{"compound": "CaMnPtSi₂", "space_group": "I4̄m2", "method": "DFT-HSE06", "remark": "without LO-TO splitting", "highest optical phonon frequency at Γ [1/cm]": 372}
{"compound": "V3Rh5", "space_group": "Amm2", "method": "HSE12", "cell volume per atom [Å³ per atom]": 13}
{"compound": "GeN₈Si₅", "space_group": "F4̄3m", "system": "at a pressure of 2 GPa", "method": "DFT-PBEsol", "minimum optical phonon frequency ω_min at the Γ point (imaginary modes negative) [1/cm]": 284.2, "mean κ_lat (T = 300 K) [W m⁻¹ K⁻¹]": 85.46, "lattice thermal conductivity (κxx + κyy + κzz)/3 at 300 K with one isotope per element [W m⁻¹ K⁻¹]": 91.40}
{"compound": "CHf₆", "space_group": "P3̄1m", "method": "PET-MAD-S 1.6 (machine-learned potential)", "elastic stiffness coefficient c44 [GPa]": 61.27, "VRH Poisson's ratio": 0.220, "longitudinal sound velocity vl (polycrystalline) [km/s]": 3.907, "vt (polycrystal) [km/s]": 2.341, "Debye temperature from elastic wave velocities [K]": 282.9}
{"compound": "AlAuInSc", "space_group": "Pmmm", "system": "in the unit cell of ScInGaAl", "method": "DFT-PBEsol", "electronic DOS in a window of about ±0.2 eV centered on the Fermi energy [states/eV per atom]": 0.435}
{"compound": "AuBeLiZr", "space_group": "F4̄3m", "method": "DFT-PBEsol", "B0 [GPa]": 120}
{"compound": "Ba₂CaCuSr", "space_group": "P4/mmm", "method": "DFT-r2SCAN", "room-temperature resistivity [μΩ-cm]": 48}
{"compound": "IrNi₂RuSi₂", "space_group": "P4mm", "method": "vdW-DF-C09", "electronic DOS in a window of about ±0.4 eV centered on the Fermi energy [states/eV per atom]": 1.006, "spin polarization near the Fermi level [%]": -1.14, "highest spin magnetic moment among all atomic sites [Bohr magnetons]": 0.102}